DFT results

amorphous InGaZnO4 of low density (5.24 g/cm³), In atom (neighbours O at 2.03, 2.12, 2.17 and 2.32 Å; nearest metal Zn at 2.96 Å; 1.89 Å from the defect) with the most spin in its sphere at an O vacancy (charge +1; the missing O was bonded to 1 In and 3 Zn; nearest metals In at 1.9 Å, Zn at 2.3 Å, Zn at 2.3 Å, Zn at 2.5 Å and Ga at 3.8 Å) | LAK on r2SCAN geometries (remark: a learned potential made the glass; this form is never the stable one in HSE06) | s-projected atomic spin population (PAW sphere) 0.105 electrons | p-orbital spin population in the atom's PAW sphere 0.071 electrons | spin-up minus spin-down d occupation in the atom's PAW sphere 0.001 electrons